Zn-doped Σ27(115)[1-10] STGB in fcc Cu, substituting on the most open Cu site, one solute atom per 1.00 nm²; r²SCAN (remark: this method missed its lab check); segregation energy from a substitutional site in bulk Cu (negative if bound) -0.10 eV